Calculated properties

crystal	space group	system	theory	remark	result
ZrVO4	I41/a	(101) surface, ending in ZrO over O, from the bulk band edges	r2SCAN+U	-	CBM depth below vacuum 3.4 eV
wurtzite GaN	P63mc	C on N's site next to a vacancy of Ga	HSE06	C_N–v_Ga(0) can rearrange into a lower defect; C_N–v_Ga can rearrange into a lower defect	metastable (+/0) CTL above the VBM 1.42 eV; metastable donor ionization energy (+/0) 1.77 eV; metastable acceptor ionization energy (0/-) 2.86 eV; metastable (0/-) CTL below the CBM 0.33 eV
CaB₅O₈(OH)·H₂O	P2₁/c, no. 14	point defect Si_B, site 4e at 0.32 0.05 0.65	HSE06	-	(+/-) CTL above the VBM 4.77 eV; (+/-) CTL below the CBM 2.55 eV
SnSb2Te4	R-3m	(10-14) surface, ending in Te over Sb	r2SCAN+rVV10	-	surface energy γ 0.4 J m-2
Sc₂SiSe	Cmcm, no. 63	point defect v_Si⁰, Si-rich	r2SCAN	-	defect formation energy without geometry optimisation 2.78 eV; net moment change 0.0 Bohr magnetons
CuZnGaSe₃	Cm, no. 8	point defect Mg_Cu	r2SCAN with HSE06 band edges	-	(+/0) CTL above the VBM 1.18 eV; donor ionization energy (+/0) 0.01 eV
AgInP₂Se₆	P3̄1c, no. 163	point defect Cl_Se, in the growth that favours it most	r2SCAN+rVV10 with HSE06 band edges	-	E_form at the VBM (q = +1) 0.23 eV; E_form at the VBM (q = -1) 1.93 eV
Mg₂B₂₄C	P4̄n2, no. 118	point defect P_C	r2SCAN with HSE06 band edges	-	(+/0) CTL above the VBM 3.33 eV; donor ionization energy (+/0) 0.06 eV
hexagonal La2O3	P-3m1	N on O's site next to Zr on La's site	HSE06	the host may rearrange around N_O–Zr_La(+5); N_O–Zr_La(+5) may not be converged	metastable (5+/4+) CTL above the VBM 1.66 eV; metastable (5+/4+) CTL below the CBM 3.65 eV
(112̄) Cu₃GaAl₂Se₆ surface	C2, no. 5	outermost layer 3 Se, subsurface Ga₂Al, 3 Se and 3 Al and, on the other side, outermost layer 3 Cu, subsurface 3 Se, 3 Cu, 3 Se and 3 Al	r2SCAN	-	average surface energy 0.46 J m-2; mean tensile surface stress averaged over in-plane directions 0.1 N/m
TlPbI3	Cmcm	(001) surface, ending in half a plane of TlI over I, from the bulk band edges	r2SCAN+rVV10	-	CBM depth below vacuum 3.6 eV
CaY₂S₄	Pnma, no. 62	point defect Caᵢ	r2SCAN with HSE06 band edges	further charges may be stable	(2+/+) CTL above the VBM 2.34 eV; (2+/+) CTL below the CBM 0.13 eV; (+/0) CTL above the VBM 2.43 eV; donor ionization energy (+/0) 0.03 eV